Calculated properties

KLiAg6Se4 [Cm] | r2SCAN+rVV10 (remark: doubtful: it includes the strain energy of another functional's geometry) | mixing energy relative to KAg3Se2 and LiAg3Se2 in the C2/m structure: 27.79 meV/atom